First-principles data

When a neutral silicon vacancy (V_Si) in SrZn₂GeSi [I4mm] (simulation box of 25 atoms) is calculated with r2SCAN meta-GGA, the mean outward displacement of first-shell atoms from the defect site is -0.128 Å and the largest atomic shift in the host crystal is 0.146 Å.

We ran GAM on L12 TiAl3 [Pm-3m] and found that its mean density of states in a window of roughly ±0.4 eV centred on EF is 0.586 states/eV per atom.

When sulfur replacing oxygen (S_O) (2-fold site) in CaGa₂As₂O₇ [R32] (4.76% S doping) is calculated with DFT (PBEsol), the calculated widest gap in the density of states around EF is 3.286 eV and the calculated highest occupied to lowest unoccupied eigenvalue gap is 3.286 eV.

We ran HISS on a (110) slab of Ta₃Nb₄Rh intermetallic [P4/mmm] (film thickness 6.9 Å) (remark: doubtful: it includes the strain energy of another functional's geometry) and found that its surface energy γ is 2.7 J/m2.

We ran r²SCAN+D3(BJ) on Ag₂Au₂As₃PO₈ [Pm] and found that its P–neighbour distance averaged over the 3 closest atoms is 1.633 Å and its As–neighbour distance averaged over the 3 closest atoms is 1.786 Å.

When a (101̄0) slab of AuIn intermetallic [P6₃/mmc] (film thickness 7.4 Å) is calculated with r²SCAN+SOC (remark: doubtful: it includes the strain energy of another functional's geometry), the surface energy γ is 0.7 J/m2.

We ran r2SCAN meta-GGA on a (110) slab of molybdenum palladium germanide MoPd₂Ge₃ [Pmc2₁] (film thickness 10.0 Å) and found that its calculated E_gap is 0.0 eV.

We ran HSE06 hybrid DFT on a (001) slab of titanium tantalum antimonide TiTaSb [I4/mmm] (film thickness 7.1 Å) and found that its calculated E_gap is 0.0 eV.

We ran SCAN+rVV10 on the (100) surface of SrHg2In2 [I4/mmm] (9.1 Å film) (remark: doubtful: it includes the strain energy of another functional's geometry) and found that its surface energy γ is 0.8 J/m2.

When CaCd₃O₂S₂ [Pmm2] is calculated with HSE06 hybrid DFT, the calculated E_gap is 1.7 eV.

When a Sc₂NS(112̄0) slab [P6₃/mmc] (film thickness 6.6 Å) is calculated with DFT (PBEsol), the vacuum work function is 3.0 eV.

When the (10-10) surface of MgCdZnS3 [P63mc] (10.3 Å film) is calculated with HSE06 hybrid DFT, the calculated minimum direct band gap is 0.999 eV.

We ran PET-OMat-S (machine-learned potential) on a neutral sodium self-interstitial (Naᵢ) in cesium sodium thallium fluoride Cs₂NaTlF₆ [Fm3̄m] (40-atom host supercell, chemical potentials taken from the elemental phases) and found that its E_f is -1.3 eV.

When LaZrPd₂ intermetallic [P4/mmm] is calculated with DFT (PBEsol), the mean atomic volume is 21 Å^3/atom.

We ran DFT-LDA on neutral nickel on the scandium site (Ni_Sc) in Sc₂NiAl₈ intermetallic [P4/mmm] (44-atom host supercell, chemical potentials taken from the elemental phases) (remark: doubtful: it includes the strain energy of another functional's geometry) and found that its E_f is 2.0 eV.

When Sc₃RhGaAl₂Sn₂ [Amm2] is calculated with HSE06 hybrid DFT, the E_form is -0.8 eV atom⁻¹.